r2SCAN+rVV10 gives Bi4O5Se in Cmme a net magnetization of 0.00 μ_B/atom.
r2SCANh predicts that AgRbO2 in Cmcm has a net magnetization of 0.00 μ_B/atom.
rev-vdW-DF2 gives YHCl2 in P6_3/mmc a net magnetization of 0.00 μ_B/atom.
r2SCAN+rVV10 gives AgTl3Te2 in P2_1/m a net magnetization of 0.00 μ_B/atom.